Calculated properties

Task: estimate the r2SCAN+rVV10 result for La2AgPtGa4Al8 [I4/mmm].
Answer: density of states N(E) averaged over approximately E<sub>F</sub> ± 0.4 eV 0.226 states/eV per atom

Q: What does r2SCAN-L give for Zr3PtNiAgAl3 [P-62m]?
A: The density of states N(E) averaged over approximately E<sub>F</sub> ± 0.4 eV is 0.542 states/eV per atom.

Q: What does vdW-DF2 give for CoF<sub>2</sub>Hg [R-3m, rhombohedral] (spins up-up-down-down)?
A: The density of states N(E) averaged over approximately E<sub>F</sub> ± 0.4 eV is 0.758 states/eV per atom, the maximum atom-resolved spin moment is 2.447 Bohr magnetons and the total energy relative to the calculation initialised with parallel magnetic moments is 94.42 meV per Co atom.

Q: What does r2SCAN+D3(BJ) give for NbReS<sub>8</sub>Zr<sub>2</sub> [Imm2, orthorhombic] (+1.5% uniaxial strain along [001], other dimensions held)?
A: The density of states N(E) averaged over approximately E<sub>F</sub> ± 0.4 eV is 0.294 states/eV per atom, the strain energy is 2.303 meV/atom and the longitudinal stress in uniaxial tension (+) or compression (−) is 2.434 GPa.

Q: What does DFT (r2SCAN) give for GaMnMo<sub>4</sub>Se<sub>8</sub> [F-43m, cubic]?
A: The density of states N(E) averaged over approximately E<sub>F</sub> ± 0.4 eV is 0.480 states/eV per atom, the spin polarization P close to the Fermi level is -84.13 % and the maximum atom-resolved spin moment is 3.296 Bohr magnetons.

Task: estimate the vdW-DF result for SSeV [Pm, monoclinic] (on the lattice of TaSeS).
Answer: density of states N(E) averaged over approximately E<sub>F</sub> ± 0.4 eV 0.596 states/eV per atom, spin polarization P close to the Fermi level 23.09 % and maximum atom-resolved spin moment 1.084 Bohr magnetons

Q: What does DFT-PBEsol give for BaGe<sub>6</sub> [Cmcm, orthorhombic]?
A: The density of states N(E) averaged over approximately E<sub>F</sub> ± 0.4 eV is 0.295 states/eV per atom.

Q: What does hybrid DFT (HSE06) give for Ti4NbW3Cu4 [Amm2]?
A: The density of states N(E) averaged over approximately E<sub>F</sub> ± 0.4 eV is 0.518 states/eV per atom.

Q: What does DFT (r2SCAN) give for Mn3B [I-42m]?
A: The density of states N(E) averaged over approximately E<sub>F</sub> ± 0.4 eV is 1.124 states/eV per atom.

Task: estimate the DFT (r2SCAN) result for Sr3Pd3Ga2Sn [Imm2].
Answer: density of states N(E) averaged over approximately E<sub>F</sub> ± 0.4 eV 0.450 states/eV per atom and E − E(Amm2 ordering) 3.295 meV/atom

Q: What does DFT (r2SCAN) give for W2MoCo2Ni7 [C2/m] (-4.5% biaxial strain in the (010) plane)?
A: The density of states N(E) averaged over approximately E<sub>F</sub> ± 0.4 eV is 0.954 states/eV per atom, the strain energy is 52.50 meV/atom and the mean in-plane stress (negative in compression) is -10.27 GPa.

Q: What does DFT (LDA) give for Ga5AlN2As4 [Cm] (-1.5% uniaxial strain along [001]) (remark: doubtful: the average over energy may be far from the value at the Fermi level itself, and can even change the other way)?
A: The density of states N(E) averaged over approximately E<sub>F</sub> ± 0.4 eV is 0.037 states/eV per atom.

Task: estimate the WC result for C<sub>4</sub>Ge<sub>2</sub>Pb<sub>3</sub>Sn<sub>3</sub> [Pmm2, orthorhombic] (-1% uniaxial strain along [100]).
Answer: density of states N(E) averaged over approximately E<sub>F</sub> ± 0.4 eV 0.157 states/eV per atom

Q: What does AM05 give for TaHf7N4 [P3m1] (+1.6% biaxial strain in the (0001) plane)?
A: The density of states N(E) averaged over approximately E<sub>F</sub> ± 0.4 eV is 0.595 states/eV per atom.

Q: What does rev-vdW-DF2 give for Hf<sub>5</sub>S<sub>3</sub>Se<sub>6</sub>Te [P3m1, trigonal]?
A: The density of states N(E) averaged over approximately E<sub>F</sub> ± 0.4 eV is 0.181 states/eV per atom.

Q: What does hybrid DFT (HSE06) give for Al<sub>2</sub>C<sub>3</sub>MgNb<sub>6</sub> [Cm, monoclinic] (Cm order with 33% unlike pairs)?
A: The density of states N(E) averaged over approximately E<sub>F</sub> ± 0.4 eV is 0.331 states/eV per atom.

Q: What does SOGGA give for Cr<sub>6</sub>Ge<sub>6</sub>Zr [P6/mmm, hexagonal]?
A: The density of states N(E) averaged over approximately E<sub>F</sub> ± 0.4 eV is 0.825 states/eV per atom.

Task: estimate the DFT (LDA) result for Al<sub>6</sub>NiPtTi<sub>4</sub> [Imm2, orthorhombic].
Answer: density of states N(E) averaged over approximately E<sub>F</sub> ± 0.4 eV 0.727 states/eV per atom

Task: estimate the DFT (r2SCAN) result for CdSb<sub>2</sub> [Pa-3, cubic].
Answer: density of states N(E) averaged over approximately E<sub>F</sub> ± 0.4 eV 0.591 states/eV per atom and relative energy vs. the I4122 polymorph 198.7 meV/atom

Q: What does DFT (r2SCAN) give for orthorhombic Al<sub>6</sub>Mn (-0.8% uniaxial strain along [010])?
A: The density of states N(E) averaged over approximately E<sub>F</sub> ± 0.4 eV is 0.304 states/eV per atom, the strain energy is 0.576 meV/atom and the longitudinal stress in uniaxial tension (+) or compression (−) is -1.526 GPa.

Task: estimate the hybrid DFT (HSE06) result for Se<sub>8</sub>VZr<sub>3</sub> [R-3m, rhombohedral].
Answer: density of states N(E) averaged over approximately E<sub>F</sub> ± 0.4 eV 0.276 states/eV per atom, spin polarization P close to the Fermi level 37.15 % and maximum atom-resolved spin moment 1.837 Bohr magnetons

Q: What does DFT (r2SCAN) give for AgMnS<sub>4</sub>Ti [Imma, orthorhombic] (-1.5% biaxial strain in the (001) plane)?
A: The density of states N(E) averaged over approximately E<sub>F</sub> ± 0.4 eV is 0.206 states/eV per atom, the maximum atom-resolved spin moment is 3.791 Bohr magnetons, the strain energy is 1.944 meV/atom and the mean in-plane stress (negative in compression) is -1.147 GPa.

Q: What does DFT-PBEsol give for GaInMo<sub>2</sub>O<sub>8</sub> [Imm2, orthorhombic] (+3% shear strain between [001] and [010])?
A: The density of states N(E) averaged over approximately E<sub>F</sub> ± 0.4 eV is 0.379 states/eV per atom, the spin polarization P close to the Fermi level is 39.58 %, the maximum atom-resolved spin moment is 0.549 Bohr magnetons, the strain energy is 3.297 meV/atom and the shear stress σ<sub>s</sub> is 3.126 GPa.

Task: estimate the DFT (r2SCAN) result for Al<sub>7</sub>Co<sub>2</sub>Mn<sub>2</sub> [C2/m, monoclinic] (+2% biaxial strain in the (001) plane, other dimensions held).
Answer: density of states N(E) averaged over approximately E<sub>F</sub> ± 0.4 eV 0.392 states/eV per atom, spin polarization P close to the Fermi level -27.54 %, maximum atom-resolved spin moment 2.775 Bohr magnetons, strain energy 9.828 meV/atom and mean in-plane stress (negative in compression) 5.578 GPa